Simulation summary

Within PBE+D4, monoclinic Al$_6$P$_4$AsSb (space group #8) is found to have a m$_h$* (harmonic average over directions) of 0.280 m_e.

Within PBE+D3(BJ), WMoS4 (space group P-6m2) (+1.5% biaxial strain in the (0001) plane) is found to have a lattice parameter a of 3.198 angstrom, a lattice constant c of 12.04 angstrom, a theoretical density of 6.356 g/cc, a mean nearest-neighbor separation of 2.414 angstrom, a distance from molybdenum to the closest atom in its first coordination shell of 2.410 angstrom and a longest Mo–neighbour distance in the first coordination sphere of 2.410 angstrom.